Computed values

formula; space group; method; result
KNaTlGaF6; P42/mmc; r2SCAN; "density ρ 5.21 g/cc; energy above the lowest-energy combination of other phases 1 meV/atom; cohesive energy 4.07 eV/atom"
MgSn4Se5; No. 12; r2SCAN+rVV10; net magnetization 0.00 μB per atom
SrCaYAgHg2O6; No. 11; r2SCAN+rVV10; theoretical minimum direct band gap 2.10 eV
Zn3TeO6 (zinc orthotellurate); No. 148; r2SCAN; E_form -1.46 eV/atom